Relaxed structures from a DFT study of the reaction O-Si(SiCl3)Cl2* + H2O → O-Si(SiCl3)Cl(OH)* + HCl (co-reactant's ligand exchange; following O-H* + Si2Cl6 → O-Si(SiCl3)Cl2* + HCl; the grafted Si is bonded to one O and two OH of the surface; SiCl3 = trichlorosilyl) on hydroxylated α-Al2O3(0001), with 15.3 bridging OH per nm²

They can include metastable forms, forms that only their symmetry keeps from distorting, and reference structures, such as a clean host or a free molecule. Many lattices were held, and may come from another functional. Learned potentials proposed many of the starting structures, and made any amorphous part.

A slab (49 Al, 5 Cl, 22 H, 85 O and 2 Si atoms), relaxed in r2SCAN+rVV10 with the first 35 atoms held:
163
Lattice="12.5758 0 0 -6.2879 10.891 0 0 0 25" pbc="T T F"
Al 0.001 0 6
Al 8.085 1.556 6
Al 3.594 3.112 6
Al -0.897 4.668 6
Al 7.187 6.224 6
Al 2.696 7.78 6
Al -1.796 9.335 6
O 11.002 0.59 6.137
O 1.299 1.069 6.137
O 3.871 1.453 6.137
O 6.511 2.146 6.137
O 9.383 2.625 6.137
O -0.621 3.009 6.137
O 2.019 3.702 6.137
O 4.892 4.181 6.137
O 7.464 4.565 6.137
O -2.472 5.258 6.137
O 0.401 5.737 6.137
O 2.972 6.121 6.137
O 5.612 6.814 6.137
O -4.091 7.293 6.137
O -1.519 7.677 6.137
O 1.121 8.369 6.137
O 3.994 8.848 6.137
O 6.565 9.233 6.137
O -3.37 9.925 6.137
O -0.498 10.404 6.137
O 2.074 10.788 6.137
Al 5.39 1.038 7.002
Al 0.899 2.594 7.002
Al 8.984 4.149 7.002
Al 4.492 5.705 7.002
Al 0.001 7.261 7.002
Al -4.49 8.817 7.002
Al 3.594 10.373 7.002
Al 2.695 0.516 7.279
Al 10.777 2.071 7.279
Al 6.292 3.63 7.278
Al 1.798 5.189 7.273
Al -2.696 6.745 7.277
Al 5.392 8.299 7.28
Al 0.9 9.856 7.279
O 4.276 0.071 8.278
O 6.788 0.562 8.278
O 9.598 0.931 8.279
O -0.218 1.624 8.283
O 2.294 2.116 8.278
O 5.111 2.492 8.279
O 7.871 3.177 8.282
O 10.382 3.663 8.277
O 0.614 4.043 8.281
O 3.381 4.73 8.278
O 5.892 5.222 8.281
O 8.701 5.596 8.277
O -1.115 6.29 8.269
O 1.4 6.782 8.278
O 4.212 7.154 8.273
O 6.973 7.845 8.276
O -3.095 8.341 8.27
O -0.283 8.713 8.276
O 2.475 9.404 8.28
O 4.989 9.894 8.276
O -4.777 10.268 8.274
Al 3.602 3.105 9.135
Al -0.912 4.665 9.135
Al 8.089 1.553 9.159
Al 7.196 6.226 9.158
Al 2.705 7.793 9.158
Al -1.803 9.339 9.153
Al 6.286 10.883 9.154
Al 5.395 1.033 9.614
Al 0.887 2.574 9.602
Al 8.974 4.145 9.615
Al 4.521 5.71 9.595
Al -0.017 7.285 9.589
Al -4.495 8.818 9.611
Al 3.592 10.37 9.621
O 0.196 5.627 10.427
O 2.988 6.336 10.426
O -1.534 7.9 10.437
O 8.361 0.119 10.47
O 11.185 0.483 10.471
O 1.106 0.954 10.456
O 3.864 1.684 10.45
O 6.693 2.038 10.471
O 9.201 2.517 10.472
O -0.601 3.239 10.492
O 2.204 3.606 10.454
O 4.687 4.088 10.495
O 7.46 4.787 10.467
O -2.283 5.14 10.452
O 5.811 6.702 10.451
O 8.303 7.184 10.46
O 1.309 8.223 10.475
O 3.797 8.734 10.46
O 6.559 9.455 10.458
O -3.187 9.816 10.459
O -0.681 10.293 10.456
Al 1.788 5.228 11.164
Al 2.69 0.512 11.398
Al 10.777 2.07 11.414
Al 6.3 3.634 11.413
Al -2.693 6.745 11.384
Al 5.382 8.293 11.393
Al 0.905 9.842 11.399
Al 12.563 0.004 11.72
Al 8.057 1.568 11.733
Al 3.594 3.102 11.7
Al -0.923 4.69 11.707
Al 7.173 6.248 11.731
Al -1.815 9.357 11.723
Al 2.649 7.749 11.771
O 2.409 2.036 12.52
H -0.563 6.9 12.542
O 4.229 7.305 12.504
O -0.265 8.854 12.51
O 6.927 0.434 12.598
O 9.591 1.129 12.608
O -0.385 1.551 12.583
O 5.108 2.673 12.574
O 7.66 3.099 12.628
O -1.999 3.567 12.612
O 6.023 5.124 12.6
O 8.724 5.765 12.557
O -1.269 6.229 12.562
O 1.606 6.483 12.62
O 6.764 7.768 12.614
O -2.931 8.217 12.598
O 2.251 9.279 12.632
O 5.132 9.777 12.601
O -4.761 10.434 12.564
O -2.231 10.88 12.609
H 4.81 0.601 12.67
H 0.875 3.305 12.712
H 8.405 3.727 12.652
O 0.719 4.282 12.666
O 3.144 4.64 12.72
H 3.911 5.263 12.739
H 7.516 8.385 12.652
H 3.029 9.86 12.703
H 7.242 0.146 13.459
H 9.671 1.439 13.514
H -0.696 1.469 13.494
H 2.515 1.931 13.473
H 5.253 2.843 13.505
H -1.757 3.394 13.532
H 6.332 4.89 13.48
H 8.93 5.946 13.478
H 4.34 7.332 13.461
H -2.594 7.972 13.466
H -0.079 8.891 13.454
H 5.452 9.461 13.451
H -4.552 10.629 13.479
Si 1.761 5.316 13.845
Cl 1.926 3.398 15.138
Cl 3.242 6.29 15.137
O -1.017 2.128 15.175
H -0.143 2.554 15.277
Cl -1.843 5.255 15.478
Si 0.114 6.023 15.48
Cl -0.204 8.094 15.529
H 11.062 2.404 15.952
Cl 0.699 5.624 17.41

A slab (49 Al, 5 Cl, 22 H, 85 O and 2 Si atoms), relaxed in r2SCAN+rVV10 with the first 35 atoms held:
163
Lattice="12.5758 0 0 -6.2879 10.891 0 0 0 25" pbc="T T F"
Al 0.001 0 6
Al 8.085 1.556 6
Al 3.594 3.112 6
Al -0.897 4.668 6
Al 7.187 6.224 6
Al 2.696 7.78 6
Al -1.796 9.335 6
O 11.002 0.59 6.137
O 1.299 1.069 6.137
O 3.871 1.453 6.137
O 6.511 2.146 6.137
O 9.383 2.625 6.137
O -0.621 3.009 6.137
O 2.019 3.702 6.137
O 4.892 4.181 6.137
O 7.464 4.565 6.137
O -2.472 5.258 6.137
O 0.401 5.737 6.137
O 2.972 6.121 6.137
O 5.612 6.814 6.137
O -4.091 7.293 6.137
O -1.519 7.677 6.137
O 1.121 8.369 6.137
O 3.994 8.848 6.137
O 6.565 9.233 6.137
O -3.37 9.925 6.137
O -0.498 10.404 6.137
O 2.074 10.788 6.137
Al 5.39 1.038 7.002
Al 0.899 2.594 7.002
Al 8.984 4.149 7.002
Al 4.492 5.705 7.002
Al 0.001 7.261 7.002
Al -4.49 8.817 7.002
Al 3.594 10.373 7.002
Al 2.695 0.515 7.279
Al 10.776 2.072 7.28
Al 6.293 3.629 7.279
Al 1.797 5.191 7.273
Al -2.696 6.744 7.278
Al 5.391 8.298 7.279
Al 0.9 9.857 7.28
O 4.273 0.073 8.281
O 6.785 0.562 8.278
O 9.599 0.931 8.278
O -0.216 1.625 8.284
O 2.293 2.118 8.282
O 5.108 2.491 8.282
O 7.872 3.175 8.281
O 10.386 3.663 8.279
O 0.614 4.043 8.284
O 3.378 4.73 8.278
O 5.891 5.219 8.278
O 8.703 5.594 8.277
O -1.114 6.292 8.27
O 1.399 6.784 8.277
O 4.212 7.153 8.27
O 6.975 7.842 8.276
O -3.094 8.341 8.271
O -0.284 8.715 8.276
O 2.476 9.404 8.276
O 4.99 9.894 8.273
O -4.777 10.268 8.275
Al 3.601 3.109 9.136
Al -0.91 4.67 9.139
Al 6.284 10.883 9.148
Al 8.088 1.552 9.164
Al 7.197 6.219 9.156
Al 2.704 7.793 9.156
Al -1.802 9.339 9.155
Al 5.393 1.036 9.616
Al 0.888 2.578 9.597
Al 8.979 4.14 9.618
Al 4.518 5.71 9.591
Al -0.015 7.289 9.594
Al -4.494 8.808 9.608
Al 3.587 10.371 9.62
O 0.199 5.633 10.435
O 2.987 6.344 10.417
O 5.814 6.693 10.445
O -1.532 7.901 10.444
O 8.355 0.119 10.461
O 11.191 0.476 10.467
O 1.107 0.954 10.461
O 3.851 1.689 10.463
O 6.689 2.037 10.474
O 9.205 2.514 10.467
O -0.586 3.233 10.509
O 2.195 3.613 10.467
O 4.684 4.085 10.489
O 7.461 4.782 10.466
O -2.277 5.14 10.452
O 8.307 7.178 10.46
O 1.309 8.234 10.474
O 3.799 8.734 10.453
O 6.555 9.441 10.451
O -3.189 9.811 10.456
O -0.689 10.297 10.46
Al 1.795 5.254 11.188
Al 2.686 0.501 11.379
Al 10.781 2.06 11.425
Al 6.295 3.624 11.414
Al -2.69 6.743 11.389
Al 5.382 8.268 11.39
Al 0.904 9.853 11.404
Al 8.077 1.569 11.745
Al 3.578 3.122 11.698
Al -0.915 4.691 11.712
Al 7.176 6.234 11.727
Al -1.817 9.36 11.727
Al 6.248 10.838 11.71
Al 2.658 7.777 11.765
O 2.343 2.068 12.549
O 4.231 7.289 12.489
O -0.267 8.871 12.52
O -4.765 10.437 12.545
O 4.04 0.006 12.604
O 6.929 0.445 12.598
O 9.615 1.123 12.577
O -0.389 1.469 12.648
H 0.494 1.87 12.648
O 5.076 2.672 12.584
O 7.65 3.097 12.625
O -1.98 3.551 12.585
O 6.019 5.116 12.593
O 8.726 5.757 12.561
O -1.279 6.218 12.579
O 1.616 6.539 12.63
H -0.571 6.888 12.58
O 6.767 7.752 12.609
O -2.93 8.218 12.605
H 7.522 8.363 12.648
O 2.257 9.301 12.626
O 5.11 9.745 12.584
H 4.797 0.614 12.664
H 8.387 3.731 12.663
O 0.738 4.354 12.68
O 3.151 4.683 12.689
H 3.924 5.3 12.691
H 3.022 9.9 12.691
H 1.043 3.43 12.765
H 4.339 7.327 13.447
H 7.237 0.174 13.468
H 9.778 1.281 13.523
H 2.554 1.945 13.487
H 5.226 2.862 13.512
H -1.863 3.406 13.53
H 6.313 4.891 13.48
H 8.91 5.959 13.481
H -2.574 7.975 13.468
H -0.089 8.911 13.464
H 5.363 9.489 13.475
H -4.551 10.545 13.473
Si 1.788 5.404 13.883
H 11.574 1.414 14.325
O 10.862 1.368 14.997
Cl 1.978 3.507 15.129
Cl 3.272 6.397 15.127
Cl -0.739 7.894 15.44
Cl -1.623 4.736 15.526
Si 0.081 5.957 15.493
H 11.1 1.999 15.684
Cl 0.757 5.838 17.422

A slab (49 Al, 5 Cl, 22 H, 85 O and 2 Si atoms), relaxed in r2SCAN+rVV10 with the first 35 atoms held:
163
Lattice="12.5758 0 0 -6.2879 10.891 0 0 0 25" pbc="T T F"
Al 0.001 0 6
Al 8.085 1.556 6
Al 3.594 3.112 6
Al -0.897 4.668 6
Al 7.187 6.224 6
Al 2.696 7.78 6
Al -1.796 9.335 6
O 11.002 0.59 6.137
O 1.299 1.069 6.137
O 3.871 1.453 6.137
O 6.511 2.146 6.137
O 9.383 2.625 6.137
O -0.621 3.009 6.137
O 2.019 3.702 6.137
O 4.892 4.181 6.137
O 7.464 4.565 6.137
O -2.472 5.258 6.137
O 0.401 5.737 6.137
O 2.972 6.121 6.137
O 5.612 6.814 6.137
O -4.091 7.293 6.137
O -1.519 7.677 6.137
O 1.121 8.369 6.137
O 3.994 8.848 6.137
O 6.565 9.233 6.137
O -3.37 9.925 6.137
O -0.498 10.404 6.137
O 2.074 10.788 6.137
Al 5.39 1.038 7.002
Al 0.899 2.594 7.002
Al 8.984 4.149 7.002
Al 4.492 5.705 7.002
Al 0.001 7.261 7.002
Al -4.49 8.817 7.002
Al 3.594 10.373 7.002
Al 2.695 0.515 7.28
Al 10.777 2.071 7.28
Al 6.293 3.629 7.279
Al 1.798 5.191 7.272
Al -2.697 6.744 7.278
Al 5.393 8.298 7.279
Al 0.899 9.857 7.279
O 4.273 0.072 8.282
O 6.786 0.561 8.278
O 9.598 0.93 8.279
O -0.216 1.624 8.285
O 2.293 2.118 8.282
O 5.108 2.49 8.28
O 7.872 3.174 8.281
O 10.386 3.662 8.278
O 0.614 4.044 8.283
O 3.378 4.731 8.275
O 5.892 5.22 8.277
O 8.704 5.594 8.277
O -1.114 6.292 8.27
O 1.399 6.784 8.277
O 4.213 7.154 8.268
O 6.977 7.843 8.276
O -3.093 8.341 8.272
O -0.285 8.715 8.278
O 2.475 9.404 8.276
O 4.99 9.894 8.275
O -4.776 10.269 8.276
Al 3.603 3.11 9.135
Al -0.912 4.669 9.133
Al 8.087 1.552 9.162
Al 7.199 6.22 9.16
Al 2.705 7.793 9.153
Al -1.803 9.339 9.157
Al 6.285 10.882 9.154
Al 5.392 1.036 9.617
Al 0.889 2.575 9.598
Al 8.976 4.14 9.621
Al 4.524 5.709 9.588
Al -0.017 7.291 9.592
Al -4.493 8.808 9.611
Al 3.587 10.372 9.619
O 0.198 5.632 10.43
O 2.99 6.345 10.414
O 5.817 6.697 10.439
O -1.532 7.901 10.447
O 8.355 0.118 10.464
O 11.187 0.475 10.47
O 1.102 0.958 10.466
O 3.851 1.686 10.461
O 6.688 2.037 10.473
O 9.207 2.512 10.471
O -0.585 3.231 10.506
O 2.199 3.614 10.465
O 4.682 4.085 10.48
O 7.46 4.78 10.467
O -2.275 5.139 10.451
O 8.308 7.178 10.463
O 1.307 8.232 10.475
O 3.797 8.734 10.452
O 6.558 9.446 10.454
O -3.191 9.813 10.461
O -0.689 10.295 10.462
Al 1.795 5.254 11.168
Al 2.678 0.509 11.383
Al 10.785 2.059 11.426
Al 6.289 3.625 11.431
Al -2.69 6.742 11.392
Al 5.387 8.269 11.38
Al 0.902 9.85 11.404
Al 8.062 1.573 11.737
Al 3.596 3.118 11.697
Al -0.911 4.685 11.701
Al 7.175 6.225 11.737
Al -1.82 9.367 11.732
Al 6.244 10.854 11.724
Al 2.659 7.772 11.76
O 4.233 7.282 12.483
O -0.269 8.87 12.526
O 4.036 0.014 12.606
O 6.924 0.44 12.592
O 9.6 1.103 12.573
O 2.345 2.083 12.552
O 5.079 2.678 12.594
O 7.658 3.091 12.626
O -1.98 3.553 12.589
O 6.016 5.117 12.576
O 8.731 5.756 12.56
O -1.269 6.206 12.583
O 1.615 6.528 12.624
H -0.565 6.879 12.583
O 6.768 7.752 12.61
O -2.925 8.216 12.608
H 7.527 8.36 12.645
O 2.257 9.293 12.63
O 5.11 9.731 12.584
O -4.77 10.448 12.556
H 4.782 0.636 12.674
O -0.469 1.442 12.674
H 1.117 3.399 12.676
H 8.384 3.736 12.666
O 0.761 4.319 12.669
O 3.166 4.69 12.695
H 3.934 5.317 12.672
H 3.028 9.886 12.682
H 0.355 1.897 12.866
H 4.355 7.34 13.437
H 7.219 0.174 13.466
H 9.785 1.301 13.493
H 2.582 1.95 13.481
H 5.216 2.958 13.515
H -1.771 3.433 13.521
H 6.165 4.879 13.502
H 8.9 5.946 13.485
H -2.569 7.968 13.47
H -0.091 8.915 13.469
H 5.415 9.45 13.451
H -4.557 10.574 13.481
Si 1.799 5.373 13.852
Cl 2.052 3.508 15.144
O 5.464 3.964 15.066
Cl 3.269 6.423 15.131
H 4.641 4.408 15.33
Cl -0.803 7.787 15.431
Cl -1.539 4.575 15.54
Si 0.092 5.882 15.48
H 5.834 3.59 15.871
Cl 0.789 5.821 17.41

A slab (49 Al, 5 Cl, 20 H, 84 O and 2 Si atoms), relaxed in r2SCAN+rVV10 with the first 35 atoms held:
160
Lattice="12.5758 0 0 -6.2879 10.891 0 0 0 25" pbc="T T F"
Al 0.001 0 6
Al 8.085 1.556 6
Al 3.594 3.112 6
Al -0.897 4.668 6
Al 7.187 6.224 6
Al 2.696 7.78 6
Al -1.796 9.335 6
O 11.002 0.59 6.137
O 1.299 1.069 6.137
O 3.871 1.453 6.137
O 6.511 2.146 6.137
O 9.383 2.625 6.137
O -0.621 3.009 6.137
O 2.019 3.702 6.137
O 4.892 4.181 6.137
O 7.464 4.565 6.137
O -2.472 5.258 6.137
O 0.401 5.737 6.137
O 2.972 6.121 6.137
O 5.612 6.814 6.137
O -4.091 7.293 6.137
O -1.519 7.677 6.137
O 1.121 8.369 6.137
O 3.994 8.848 6.137
O 6.565 9.233 6.137
O -3.37 9.925 6.137
O -0.498 10.404 6.137
O 2.074 10.788 6.137
Al 5.39 1.038 7.002
Al 0.899 2.594 7.002
Al 8.984 4.149 7.002
Al 4.492 5.705 7.002
Al 0.001 7.261 7.002
Al -4.49 8.817 7.002
Al 3.594 10.373 7.002
Al 2.695 0.515 7.279
Al 10.778 2.071 7.279
Al 6.292 3.63 7.277
Al 1.798 5.19 7.273
Al -2.696 6.745 7.277
Al 5.392 8.299 7.281
Al 0.9 9.855 7.28
O 4.277 0.07 8.279
O 6.789 0.56 8.279
O 9.599 0.931 8.281
O -0.218 1.623 8.285
O 2.293 2.114 8.278
O 5.111 2.491 8.277
O 7.871 3.177 8.281
O 10.382 3.663 8.275
O 0.612 4.042 8.279
O 3.381 4.73 8.275
O 5.892 5.223 8.279
O 8.701 5.596 8.276
O -1.114 6.291 8.267
O 1.4 6.783 8.279
O 4.212 7.155 8.272
O 6.974 7.846 8.277
O -3.094 8.34 8.272
O -0.283 8.713 8.277
O 2.475 9.404 8.281
O 4.989 9.896 8.28
O -4.776 10.268 8.276
Al 3.601 3.105 9.133
Al -0.912 4.667 9.13
Al 8.089 1.553 9.156
Al 7.196 6.226 9.156
Al 2.705 7.793 9.161
Al -1.802 9.337 9.156
Al 6.288 10.883 9.156
Al 5.393 1.03 9.614
Al 0.888 2.574 9.602
Al 8.975 4.147 9.614
Al 4.519 5.71 9.593
Al -0.015 7.283 9.592
Al -4.493 8.817 9.612
Al 3.591 10.371 9.623
O 3.864 1.681 10.449
O 2.207 3.605 10.446
O -2.281 5.146 10.442
O 0.199 5.625 10.426
O 2.986 6.337 10.423
O 5.811 6.703 10.448
O -1.531 7.896 10.444
O 8.361 0.119 10.473
O 11.181 0.485 10.487
O 1.102 0.955 10.462
O 6.691 2.037 10.468
O 9.199 2.517 10.468
O -0.602 3.233 10.493
O 4.689 4.086 10.488
O 7.46 4.787 10.467
O 8.303 7.184 10.461
O 1.308 8.224 10.48
O 3.796 8.737 10.46
O 6.558 9.457 10.459
O -3.187 9.814 10.461
O -0.68 10.289 10.459
Al 1.793 5.223 11.175
Al 2.693 0.512 11.403
Al 10.769 2.074 11.42
Al 6.296 3.634 11.411
Al -2.693 6.74 11.388
Al 5.379 8.294 11.389
Al 0.905 9.84 11.406
Al 12.566 0.003 11.724
Al 8.051 1.568 11.723
Al 3.594 3.101 11.696
Al -0.91 4.69 11.693
Al 7.168 6.249 11.727
Al -1.815 9.352 11.727
Al 2.644 7.744 11.777
O 2.411 2.036 12.515
O 4.231 7.31 12.497
O -0.264 8.854 12.525
O 6.926 0.436 12.597
O 9.581 1.142 12.626
O -0.382 1.557 12.608
O 5.107 2.673 12.572
O 7.66 3.1 12.622
O -2.013 3.576 12.574
H 8.393 3.74 12.635
O 6.017 5.126 12.594
O 8.714 5.762 12.563
O -1.283 6.202 12.578
O 1.606 6.478 12.627
H -0.575 6.871 12.594
O 6.764 7.77 12.612
O -2.926 8.208 12.604
H 7.519 8.383 12.649
O 2.25 9.278 12.637
O 5.137 9.78 12.612
O -4.76 10.435 12.568
O -2.23 10.875 12.61
H 4.808 0.599 12.676
H 0.873 3.301 12.712
O 0.726 4.277 12.653
O 3.157 4.651 12.691
H 3.925 5.271 12.707
H 3.031 9.853 12.714
H 5.473 9.431 13.443
H 7.24 0.157 13.462
H -0.675 1.443 13.514
H 9.579 1.535 13.503
H 2.491 1.966 13.475
H 5.238 2.848 13.505
H -1.865 3.577 13.527
H 6.314 4.897 13.48
H 8.891 5.989 13.479
H 4.333 7.315 13.456
H -2.569 7.967 13.467
H -0.093 8.904 13.47
H -4.534 10.628 13.48
Si 1.787 5.306 13.856
Cl 2.014 3.431 15.113
Cl 3.247 6.348 15.118
Cl -0.82 7.73 15.43
Cl -1.576 4.517 15.529
Si 0.077 5.825 15.475
Cl 0.751 5.738 17.407

A slab (49 Al, 4 Cl, 21 H, 85 O and 2 Si atoms), relaxed in r2SCAN+rVV10 with the first 35 atoms held:
161
Lattice="12.5758 0 0 -6.2879 10.891 0 0 0 25" pbc="T T F"
Al 0.001 0 6
Al 8.085 1.556 6
Al 3.594 3.112 6
Al -0.897 4.668 6
Al 7.187 6.224 6
Al 2.696 7.78 6
Al -1.796 9.335 6
O 11.002 0.59 6.137
O 1.299 1.069 6.137
O 3.871 1.453 6.137
O 6.511 2.146 6.137
O 9.383 2.625 6.137
O -0.621 3.009 6.137
O 2.019 3.702 6.137
O 4.892 4.181 6.137
O 7.464 4.565 6.137
O -2.472 5.258 6.137
O 0.401 5.737 6.137
O 2.972 6.121 6.137
O 5.612 6.814 6.137
O -4.091 7.293 6.137
O -1.519 7.677 6.137
O 1.121 8.369 6.137
O 3.994 8.848 6.137
O 6.565 9.233 6.137
O -3.37 9.925 6.137
O -0.498 10.404 6.137
O 2.074 10.788 6.137
Al 5.39 1.038 7.002
Al 0.899 2.594 7.002
Al 8.984 4.149 7.002
Al 4.492 5.705 7.002
Al 0.001 7.261 7.002
Al -4.49 8.817 7.002
Al 3.594 10.373 7.002
Al 2.694 0.515 7.279
Al 10.777 2.071 7.281
Al 6.293 3.63 7.278
Al 1.797 5.191 7.272
Al -2.696 6.745 7.278
Al 5.392 8.299 7.28
Al 0.899 9.856 7.28
O 4.272 0.073 8.282
O 6.786 0.562 8.279
O 9.598 0.931 8.28
O -0.216 1.623 8.285
O 2.293 2.115 8.279
O 5.108 2.49 8.281
O 7.872 3.175 8.283
O 10.386 3.662 8.28
O 0.613 4.042 8.28
O 3.38 4.73 8.273
O 5.893 5.222 8.279
O 8.704 5.594 8.277
O -1.115 6.292 8.27
O 1.398 6.785 8.274
O 4.215 7.155 8.268
O 6.974 7.842 8.278
O -3.095 8.341 8.272
O -0.286 8.716 8.276
O 2.477 9.405 8.278
O 4.99 9.893 8.276
O -4.778 10.268 8.277
Al 3.599 3.109 9.131
Al -0.909 4.67 9.138
Al 8.089 1.551 9.162
Al 7.199 6.221 9.156
Al 2.704 7.791 9.152
Al -1.804 9.338 9.156
Al 6.284 10.882 9.157
Al 5.39 1.035 9.615
Al 0.888 2.575 9.598
Al 8.982 4.14 9.619
Al 4.52 5.712 9.588
Al -0.015 7.289 9.592
Al -4.497 8.81 9.612
Al 3.588 10.369 9.621
O 0.2 5.63 10.426
O 2.988 6.347 10.404
O -1.531 7.9 10.446
O 8.355 0.122 10.465
O 11.186 0.475 10.472
O 1.103 0.956 10.467
O 3.851 1.688 10.462
O 6.688 2.038 10.473
O 9.206 2.515 10.477
O -0.586 3.23 10.506
O 2.199 3.611 10.452
O 4.69 4.085 10.48
O 7.464 4.782 10.466
O -2.274 5.136 10.455
O 5.812 6.694 10.453
O 8.308 7.178 10.462
O 1.306 8.24 10.467
O 3.799 8.732 10.46
O 6.555 9.443 10.461
O -3.192 9.812 10.461
O -0.691 10.297 10.461
Al 1.798 5.254 11.18
Al 2.678 0.508 11.387
Al 10.789 2.062 11.43
Al 6.294 3.628 11.408
Al -2.684 6.737 11.391
Al 5.38 8.268 11.405
Al 0.899 9.851 11.401
Al 8.064 1.573 11.737
Al 3.581 3.124 11.688
Al -0.894 4.683 11.712
Al 7.18 6.238 11.726
Al -1.823 9.361 11.729
Al 6.244 10.853 11.726
Al 2.655 7.779 11.756
O 4.217 7.291 12.509
O -0.272 8.875 12.526
O 4.037 0.009 12.606
O 6.921 0.447 12.595
O 9.601 1.11 12.579
O 2.347 2.081 12.556
O 5.078 2.676 12.579
O 7.652 3.098 12.629
O -1.976 3.557 12.601
O 3.166 4.699 12.638
O 6.025 5.117 12.595
H 3.944 5.307 12.645
O 8.727 5.755 12.564
O -1.272 6.205 12.583
O 1.605 6.545 12.592
H -0.559 6.87 12.587
O 6.771 7.752 12.618
O -2.927 8.211 12.606
O 2.252 9.302 12.626
O 5.11 9.738 12.592
O -4.769 10.446 12.559
H 4.794 0.617 12.663
O -0.46 1.448 12.671
H 1.114 3.422 12.709
H 8.391 3.731 12.661
O 0.765 4.338 12.669
H 7.525 8.365 12.651
H 3.025 9.892 12.677
H 0.373 1.904 12.822
H 7.228 0.166 13.461
H 9.783 1.307 13.499
H 2.575 1.97 13.491
H 5.213 2.875 13.507
H -1.746 3.426 13.528
H 6.342 4.873 13.469
H 8.91 5.974 13.48
H 4.258 7.266 13.473
H -2.564 7.969 13.468
H -0.099 8.92 13.47
H 5.4 9.456 13.463
H -4.562 10.588 13.484
Si 1.863 5.454 13.861
O 3.048 6.312 14.708
Cl 2.159 3.567 15.151
Si 0.116 5.916 15.448
Cl -0.903 7.766 15.423
Cl -1.432 4.528 15.633
H 3.168 5.992 15.608
Cl 0.962 5.989 17.335

A slab (49 Al, 4 Cl, 21 H, 85 O and 2 Si atoms), relaxed in r2SCAN+rVV10 with the first 35 atoms held:
161
Lattice="12.5758 0 0 -6.2879 10.891 0 0 0 25" pbc="T T F"
Al 0.001 0 6
Al 8.085 1.556 6
Al 3.594 3.112 6
Al -0.897 4.668 6
Al 7.187 6.224 6
Al 2.696 7.78 6
Al -1.796 9.335 6
O 11.002 0.59 6.137
O 1.299 1.069 6.137
O 3.871 1.453 6.137
O 6.511 2.146 6.137
O 9.383 2.625 6.137
O -0.621 3.009 6.137
O 2.019 3.702 6.137
O 4.892 4.181 6.137
O 7.464 4.565 6.137
O -2.472 5.258 6.137
O 0.401 5.737 6.137
O 2.972 6.121 6.137
O 5.612 6.814 6.137
O -4.091 7.293 6.137
O -1.519 7.677 6.137
O 1.121 8.369 6.137
O 3.994 8.848 6.137
O 6.565 9.233 6.137
O -3.37 9.925 6.137
O -0.498 10.404 6.137
O 2.074 10.788 6.137
Al 5.39 1.038 7.002
Al 0.899 2.594 7.002
Al 8.984 4.149 7.002
Al 4.492 5.705 7.002
Al 0.001 7.261 7.002
Al -4.49 8.817 7.002
Al 3.594 10.373 7.002
Al 2.694 0.516 7.279
Al 10.776 2.072 7.283
Al 6.294 3.629 7.279
Al 1.796 5.19 7.272
Al -2.696 6.743 7.278
Al 5.392 8.299 7.279
Al 0.899 9.857 7.279
O 4.273 0.073 8.281
O 6.786 0.56 8.279
O 9.596 0.928 8.282
O -0.216 1.625 8.284
O 2.295 2.118 8.279
O 5.109 2.491 8.28
O 7.872 3.175 8.281
O 10.387 3.663 8.281
O 0.614 4.044 8.283
O 3.38 4.731 8.275
O 5.893 5.223 8.279
O 8.705 5.594 8.277
O -1.115 6.292 8.272
O 1.398 6.785 8.275
O 4.215 7.157 8.268
O 6.975 7.842 8.277
O -3.095 8.34 8.271
O -0.286 8.715 8.276
O 2.476 9.403 8.275
O 4.988 9.891 8.277
O -4.779 10.268 8.274
Al 3.601 3.111 9.132
Al -0.909 4.669 9.147
Al 2.703 7.792 9.143
Al -1.804 9.338 9.15
Al 8.086 1.552 9.167
Al 7.201 6.22 9.158
Al 6.282 10.883 9.152
Al 5.394 1.036 9.614
Al 0.888 2.58 9.598
Al 8.983 4.136 9.622
Al 4.524 5.713 9.589
Al -0.017 7.288 9.594
Al -4.499 8.809 9.608
Al 3.587 10.371 9.624
O 0.199 5.634 10.434
O 2.987 6.348 10.402
O -1.535 7.901 10.445
O 8.347 0.098 10.47
O 11.191 0.474 10.467
O 1.113 0.958 10.457
O 3.855 1.691 10.462
O 6.694 2.032 10.47
O 9.206 2.511 10.472
O -0.583 3.235 10.51
O 2.201 3.614 10.457
O 4.694 4.086 10.482
O 7.463 4.784 10.464
O -2.274 5.134 10.461
O 5.812 6.699 10.454
O 8.307 7.179 10.461
O 1.305 8.246 10.472
O 3.792 8.735 10.467
O 6.558 9.445 10.458
O -3.194 9.815 10.453
O -0.695 10.296 10.463
Al 1.796 5.253 11.184
Al 2.685 0.514 11.38
Al 6.307 3.62 11.407
Al -2.688 6.734 11.391
Al 5.386 8.282 11.411
Al 0.883 9.847 11.41
Al 10.79 2.058 11.45
Al 8.096 1.557 11.744
Al 3.586 3.131 11.69
Al -0.902 4.678 11.729
Al 7.177 6.239 11.728
Al 2.677 7.77 11.728
Al -1.843 9.361 11.715
Al 6.265 10.863 11.714
O 4.23 7.294 12.506
O -0.304 8.88 12.541
O 4.039 0.012 12.601
O 6.925 0.445 12.592
H 4.797 0.62 12.646
O 9.621 1.147 12.612
O -0.415 1.466 12.646
O 2.355 2.085 12.559
O 5.082 2.674 12.58
O 7.658 3.085 12.62
O -1.987 3.549 12.599
O 3.171 4.708 12.642
O 6.031 5.111 12.599
H 3.953 5.312 12.643
O 8.725 5.757 12.561
O -1.277 6.211 12.588
O 1.614 6.558 12.593
H -0.563 6.874 12.584
O 6.77 7.757 12.618
O -2.941 8.213 12.601
O 2.268 9.283 12.633
O 5.117 9.769 12.581
O -4.755 10.446 12.551
H 9.832 0.205 12.716
H 0.439 1.903 12.73
H 8.406 3.705 12.675
O 0.766 4.356 12.685
H 7.528 8.365 12.655
H 1.096 3.437 12.756
H 7.184 0.291 13.504
H 2.588 1.96 13.49
H 5.217 2.887 13.505
H -1.814 3.302 13.513
H 6.363 4.862 13.467
H 8.916 5.953 13.481
H 4.279 7.264 13.468
H -2.587 7.971 13.465
H -0.26 8.954 13.499
H 1.976 9.085 13.527
H 5.365 9.515 13.473
H -4.563 10.603 13.477
Si 1.867 5.47 13.865
O 3.04 6.362 14.704
Cl 2.18 3.607 15.158
Cl -0.811 7.858 15.44
Si 0.131 5.954 15.458
Cl -1.461 4.638 15.644
H 3.174 6.044 15.603
Cl 0.991 6.014 17.341
